{"formula": "La4YSe5", "sg": "I4/m, tetragonal", "case": "(001) surface, thickness t = 9.0 Å", "xc": "r2SCAN+SOC", "E_vac − E_F [eV]": 2.2}
{"formula": "Pd5Sn", "sg": "Cmmm, orthorhombic", "case": "(010) surface, thickness t = 11.4 Å", "xc": "HISS", "remark": "doubtful: it includes the strain energy of another functional's geometry", "γ_surf [J m-2]": 1.4}
{"formula": "Mg3CdZn2Se6", "sg": "Cm, monoclinic", "case": "neutral cadmium antisite on the zinc site (site 2 of 2), pure-element reservoirs, 36-atom supercell", "xc": "r2SCAN", "E_f [eV]": 0.1}
{"formula": "Rb2NaMnF6", "case": "film, in (100) orientation,, thickness: approx. 12 Å", "xc": "AM05", "ionization energy [eV]": 4.5}
{"formula": "PbGe3O8", "sg": "P2, monoclinic", "xc": "PBEsol", "isotropic shear modulus μ (Hill approximation) [GPa]": 86.60, "VRH-averaged elastic modulus E [GPa]": 227.3, "highest Γ-point phonon frequency of the simulation cell [1/cm]": 738.2, "mixing enthalpy with respect to Pbcn PbO2 and Pbcn GeO2 [meV atom⁻¹]": 52.92, "Poisson's ratio ν_H in the Hill approximation": 0.312, "polycrystalline longitudinal elastic wave velocity v_l [km s⁻¹]": 6.534}
{"formula": "SrMgZn", "sg": "P4/nmm", "xc": "PBEsol", "second-order elastic constant C33 [GPa]": 41.15, "second-order elastic constant C44 [GPa]": 20.75, "Poisson's ratio ν_H in the Hill approximation": 0.279, "polycrystalline longitudinal elastic wave velocity v_l [km s⁻¹]": 3.803, "S-wave velocity of the polycrystalline material [km s⁻¹]": 2.106, "Debye temperature (elastic) [K]": 232.2}
{"formula": "Au5In", "sg": "P4/mmm", "case": "Hg substituting for In, 1 in 4", "xc": "r2SCAN", "ΔE_sub [eV]": 0.7}
{"formula": "AgTeF6", "sg": "P-31c, trigonal", "xc": "vdW-DF2", "average DOS within approximately ±0.4 eV of the Fermi level [states/eV per atom]": 0.195}
{"formula": "K4Au4SeS7", "sg": "Imm2", "xc": "HSE06", "crystallographic density D_x [g/cm3]": 5.003, "mean nearest-neighbor separation [Å]": 2.615, "lattice constant a [Å]": 7.059, "lattice parameter b [Å]": 10.86, "cell length c [Å]": 10.81, "average bond length from Se to its 2 closest atoms [Å]": 2.460}
{"formula": "LaPtPdAl2", "sg": "P4/nmm, tetragonal", "case": "(100) surface, thickness t = 8.7 Å", "xc": "TM", "E_vac − E_F [eV]": 3.9}
{"formula": "Ca2PbBr6", "sg": "C2/m, monoclinic", "case": "atomically thin sheet, 2L", "xc": "HSE06+D3", "cleavage energy E_cl [J m-2]": 0.1}
{"formula": "LaZn2GaAl", "sg": "Imm2, orthorhombic", "xc": "OFR2", "average DOS within approximately ±0.2 eV of the Fermi level [states/eV per atom]": 0.290}
{"formula": "W4Mo4Cr", "sg": "Fmmm, orthorhombic", "case": "(100) surface, thickness t = 8.8 Å", "xc": "HSE06", "calculated bandgap [eV]": 0.0}
{"formula": "beta-B3Si", "case": "vanadium substituting for silicon (site 1 of 2), 1-in-8 replacement", "xc": "N12", "total magnetic moment per cell [μB]": 1, "largest single-site spin moment (m_max) [μB]": 0.726}
{"formula": "Mn5Co6Si", "sg": "Immm, orthorhombic", "xc": "r2SCAN", "average DOS within approximately ±0.4 eV of the Fermi level [states/eV per atom]": 0.580, "spin polarization near E_F [%]": 71.60, "largest single-site spin moment (m_max) [μB]": 3.139}
{"formula": "Y2FeC2", "sg": "C2/m, monoclinic", "case": "neutral yttrium vacancy (5-fold site), supercell size: 30 atoms", "xc": "HSE06", "remark": "doubtful: the run may have ended in a false, metastable or unconverged electronic or spin state", "average DOS within approximately ±0.4 eV of the Fermi level [states/eV per atom]": 0.221, "spin polarization near E_F [%]": 8.91, "total magnetic moment per cell [μB]": 10.89, "largest single-site spin moment (m_max) [μB]": 2.543}
{"formula": "La3P2", "sg": "R-3m, rhombohedral", "xc": "PET-OMAD-S (machine-learned potential)", "formation enthalpy [eV/atom]": -1.2}
{"formula": "CaWO4", "sg": "I41/amd, tetragonal", "case": "(100) surface, thickness t = 3.7 Å", "xc": "HISS", "calculated bandgap [eV]": 6.9}
{"formula": "K3Nb2BiO9", "sg": "P-3m1", "xc": "PBEsol", "calculated max. energy gap near E_F [eV]": 1.186, "calculated gap between the highest occupied and lowest unoccupied levels [eV]": 1.186}
{"formula": "InSn3Bi", "sg": "P21/m", "case": "(100) surface, 7.7 Å film", "xc": "PBEsol", "E_vac − E_F [eV]": 3.8}
{"formula": "La2CoAg", "sg": "P21/m, monoclinic", "case": "(010) surface, thickness t = 4.5 Å", "xc": "PET-OMat-S (machine-learned potential)", "γ_surf [J m-2]": 0.6}
{"formula": "Sc4AsTe3", "sg": "I4/mmm, tetragonal", "case": "(100) surface, thickness t = 14.2 Å", "xc": "PBEsol", "calculated bandgap [eV]": 0.0}
{"formula": "hexagonal GaTe", "case": "palladium substituting for gallium, 1-in-16 replacement", "xc": "r2SCAN+D3(BJ)", "average DOS within approximately ±0.4 eV of the Fermi level [states/eV per atom]": 0.146}
{"formula": "MgZrGa2", "sg": "P4/mmm, tetragonal", "case": "neutral magnesium antisite on the gallium site, pure-element reservoirs, 32-atom supercell", "xc": "PBEsol", "E_f [eV]": 0.7}
{"formula": "Sn3GeSi2", "sg": "I-4m2, tetragonal", "case": "neutral tin vacancy (next to 2 Ge and 2 Si), pure-element reservoirs, 30-atom supercell", "xc": "PBEsol", "E_f [eV]": 2.9}
{"formula": "Hf4SiN3", "sg": "P63/mmc, hexagonal", "case": "neutral helium in an interstitial position, supercell size: 64 atoms", "xc": "r2SCAN", "average DOS within approximately ±0.4 eV of the Fermi level [states/eV per atom]": 0.341}
{"formula": "Ta2SnO6", "sg": "C2/m, monoclinic", "case": "(010) surface, thickness t = 5.8 Å", "xc": "HSE06", "electron affinity (EA) [eV]": 2.6}
{"formula": "Ag2SO3", "sg": "P21/c, monoclinic", "case": "(001) surface, thickness t = 4.7 Å", "xc": "r2SCAN", "ionization energy [eV]": 6.1}
{"formula": "Au3Cu2", "sg": "C2/m, monoclinic", "xc": "HSE06", "calculated bandgap [eV]": 0.0}
{"formula": "TiPdP", "case": "film, in (001) orientation,, thickness t ≈ 11 Å (ordered-cell indices)", "xc": "SOGGA", "E_vac − E_F [eV]": 3.9}
{"formula": "YSc5N6", "sg": "P2/m", "xc": "PBEsol", "lattice constant a [Å]": 5.565, "lattice parameter b [Å]": 3.212, "cell length c [Å]": 7.864, "crystallographic density D_x [g/cm3]": 4.699, "mean nearest-neighbor separation [Å]": 2.240, "conventional unit cell angle β [deg]": 90.02}
{"formula": "Ti2Pt3Zn", "sg": "C2/m", "case": "(100) surface, 8.2 Å film", "xc": "WC", "average DOS within approximately ±0.2 eV of the Fermi level [states/eV per atom]": 0.688, "spin polarization near E_F [%]": 19.50, "largest single-site spin moment (m_max) [μB]": 0.379}